Calculated properties

Formula  Symmetry  Case  Functional  Remark  Result
Au2In  I4/mmm  Ni substituting for Au, 1 in 18  optPBE-vdW  -  DOS near EF (about ±0.4 eV) 0.369 states/eV per atom
intermetallic Sc₂PdCu₂  -  (110) thin film, ≈12-Å-thick layer with the outermost Cu substituted by Ag, indices in the ordered crystal's lattice basis  GGA-PBEsol  -  average nearest-neighbour interatomic distance 2.691 angstrom; z_max − z_min of the atomic positions 9.515 angstrom; nearest-neighbour separation between a substitutional atom and the host film 2.731 angstrom
Zr2TiNi4Sb4  I-42m  neutral Zr vacancy, 33-atom cell, from the pure elements  r2SCAN+rVV10  doubtful: it includes the strain energy of another functional's geometry  energy of formation 4.20 eV
intermetallic Co₄ZnGa₃  R3̄m, no. 166  (112̄0) face, 4.0 Å thick  HISS  doubtful: the cells may be in different spin or electronic states, so their differences needn't come from the stated change  work function Φ 4.43 eV
HfGe2BiO8  -  (100) film, about 10 Å thick, with S for the outermost O  GGA-PBEsol  doubtful  DOS near EF (about ±0.2 eV) 0.280 states/eV per atom
Ba₂GePbS₈Sr₂  Pm, no. 6  -  r²SCAN  doubtful: the cell and its end members may not have kept one structure  energy of mixing ΔE_mix (reference states: BaSrGeS₄ and BaSrPbS₄, both in space group P21/m) 9.853 meV/atom
Au3Sn2Sb2  C2/m  (110) surface, 4.0 Å film  BLYP  doubtful  DOS near EF (about ±0.2 eV) 0.506 states/eV per atom
intermetallic Co₂Ag₃Al₃  Cm, no. 8  -  GGA-PBEsol  -  cell parameter a 18.20 angstrom; lattice parameter b 2.869 angstrom; unit-cell parameter c 4.402 angstrom; mass per unit volume 7.757 g cm⁻³; average nearest-neighbour interatomic distance 2.544 angstrom; conventional unit-cell parameter β 103.3 deg